First-principles data

Crystal	Symmetry	System	Method	Remark	Result
HfAl2CaO6	#44	+2.4% uniaxial strain along [100]	PET-OMAD-S (machine-learned potential)	-	strain energy 4.813 meV per atom; axial stress under uniaxial loading (tensile positive) 6.406 GPa
CuCoFe2	#10	+2.4% biaxial strain in the (001) plane	CHGNet 0.3.0 (machine-learned potential)	-	strain energy 9.142 meV per atom; average of the two in-plane principal stresses (tension taken as positive) 5.066 GPa
InTlMg10	#5	-3.6% biaxial strain in the (001) plane	DFT (r2SCAN)	doubtful	strain energy 13.79 meV per atom
rhombohedral double perovskite TaBiBa2O6	-	+3% biaxial strain in the (10-10) plane, other dimensions held	DFT-PBEsol	-	strain energy 22.03 meV per atom; average of the two in-plane principal stresses (tension taken as positive) 7.566 GPa
Pb5SSe4	Immm	+2.4% uniaxial strain along [001]	GFN1-xTB (tight binding)	-	strain energy 2.849 meV per atom; axial stress under uniaxial loading (tensile positive) 1.562 GPa
MgS	#156	-1% biaxial strain in the (0001) plane	PBEsol+D3(BJ)	-	strain energy 1.305 meV per atom; average of the two in-plane principal stresses (tension taken as positive) -0.950 GPa
wurtzite AlN	-	-1.5% uniaxial strain along [11-20]	MACE-MPA-0+D3(BJ) (machine-learned potential)	-	strain energy 2.302 meV per atom; axial stress under uniaxial loading (tensile positive) -4.790 GPa
pyrochlore In2Ge2O7	-	-1.2% uniaxial strain along [111]	MACE-MPA-0 (machine-learned potential)	-	strain energy 0.797 meV per atom; axial stress under uniaxial loading (tensile positive) -2.027 GPa
wurtzite GaP	-	+1% uniaxial strain along [11-20]	DFT-PBE	-	strain energy 0.857 meV per atom; axial stress under uniaxial loading (tensile positive) 1.293 GPa
ReMo2	#69	+2% biaxial strain in the (001) plane, other dimensions held	PET-OMat-S (machine-learned potential)	-	strain energy 22.71 meV per atom; average of the two in-plane principal stresses (tension taken as positive) 11.10 GPa
ordered Ge0.25Si0.75	#42	-1.5% uniaxial strain along [001]	SevenNet-l3i5 (machine-learned potential)	-	strain energy 1.179 meV per atom; axial stress under uniaxial loading (tensile positive) -1.116 GPa
SiGe	Pm	+1% biaxial strain in the (001) plane	GFN1-xTB (tight binding)	-	strain energy 2.260 meV per atom; average of the two in-plane principal stresses (tension taken as positive) 1.540 GPa
Nb2Zr4C3N3	#164	+3.6% uniaxial strain along [11-20]	PET-OMat-S (machine-learned potential)	-	strain energy 16.78 meV per atom; axial stress under uniaxial loading (tensile positive) 12.14 GPa
cubic WO3	-	+1.6% uniaxial strain along [001], other dimensions held	DFT (LDA)	-	strain energy 6.432 meV per atom; axial stress under uniaxial loading (tensile positive) 10.16 GPa
ordered CdS0.5Te0.5	#8	+1% biaxial strain in the (010) plane	DFT (r2SCAN)	-	strain energy 1.193 meV per atom; average of the two in-plane principal stresses (tension taken as positive) 0.767 GPa
γ-HMnO2	P21/c	+1.5% shear strain between [100] and [010]	CHGNet 0.3.0 (machine-learned potential)	-	strain energy 0.235 meV per atom; tangential stress 0.574 GPa
ordered Sn0.5Ge0.5Se	#166	+1.5% uniaxial strain along [1-100]	DFT (LDA)	-	strain energy 1.288 meV per atom; axial stress under uniaxial loading (tensile positive) 1.151 GPa
GeHf2O6	C222	+1% biaxial strain in the (100) plane	DFT-PBE	-	strain energy 1.052 meV per atom; average of the two in-plane principal stresses (tension taken as positive) 0.803 GPa
cristobalite-type BPO4	I-4	+1.5% biaxial strain in the (001) plane	DFT-PBEsol	-	strain energy 1.066 meV per atom; average of the two in-plane principal stresses (tension taken as positive) 1.229 GPa
Al2InScN4	#156	-2.25% biaxial strain in the (11-20) plane, other dimensions held	PET-MAD-S 1.6 (machine-learned potential)	-	strain energy 16.40 meV per atom; average of the two in-plane principal stresses (tension taken as positive) -9.674 GPa
VTaN2	#44	-4.5% uniaxial strain along [010]	DFT-PBEsol	-	strain energy 54.97 meV per atom; axial stress under uniaxial loading (tensile positive) -41.27 GPa
Ga4NPAs2	#82	-1% biaxial strain in the (001) plane	GFN1-xTB (tight binding)	-	strain energy 1.346 meV per atom; average of the two in-plane principal stresses (tension taken as positive) -1.063 GPa
cubic SrTiO3	Pm-3m	+1.6% uniaxial strain along [110], other dimensions held	PET-MAD-S 1.6 (machine-learned potential)	-	strain energy 3.004 meV per atom; axial stress under uniaxial loading (tensile positive) 4.981 GPa
ordered In0.5Al0.5Sb	#8	+1% uniaxial strain along [010]	MACE-MPA-0 (machine-learned potential)	-	strain energy 0.306 meV per atom; axial stress under uniaxial loading (tensile positive) 0.374 GPa
InGaAl2P4	R3m	+1.5% biaxial strain in the (10-10) plane	PBE+D3	-	strain energy 4.702 meV per atom; average of the two in-plane principal stresses (tension taken as positive) 2.226 GPa
Ni2Al3	#166	-1% uniaxial strain along [0001]	EAM (force field)	-	strain energy 0.774 meV per atom; axial stress under uniaxial loading (tensile positive) -1.856 GPa
ordered In0.75Ga0.25P	#215	-3.6% uniaxial strain along [110], other dimensions held	DFT-PBEsol	-	strain energy 13.08 meV per atom; axial stress under uniaxial loading (tensile positive) -4.897 GPa
NiCo3Si8	#65	-1% biaxial strain in the (010) plane	PET-OMAD-S (machine-learned potential)	-	strain energy 2.160 meV per atom; average of the two in-plane principal stresses (tension taken as positive) -2.662 GPa
MgO	#225	-1.6% biaxial strain in the (111) plane	PET-OMat-S (machine-learned potential)	-	strain energy 6.041 meV per atom; average of the two in-plane principal stresses (tension taken as positive) -6.396 GPa
Hf2CN	#123	+2% biaxial strain in the (100) plane	PET-MAD-S 1.6 (machine-learned potential)	-	strain energy 13.95 meV per atom; average of the two in-plane principal stresses (tension taken as positive) 9.063 GPa
TiCa2SiO6	#123	+1% uniaxial strain along [110], other dimensions held	SevenNet-l3i5+D3(BJ) (machine-learned potential)	-	strain energy 1.192 meV per atom; axial stress under uniaxial loading (tensile positive) 3.630 GPa
SnGeSi4O12	#5	-2% biaxial strain in the (001) plane	rigid-ion Morse (force field)	-	strain energy 2.810 meV per atom; average of the two in-plane principal stresses (tension taken as positive) -1.598 GPa